1. AuAg3 (Cmcm), (1 1 0)-oriented surface, 9.9 Å film: PBEsol workfunction 4.41 eV
2. ScRhCu2 (I4/mmm), (100) surface, 7.3 Å film: PBEsol workfunction 3.81 eV
3. MgYTl (P-62m), (10-10)-oriented surface, 6.5 Å film: PBEsol workfunction 3.28 eV
4. NiTi (P21/m), (0 0 1)-oriented surface, 9.3 Å film: rMS-RPBEl workfunction 3.77 eV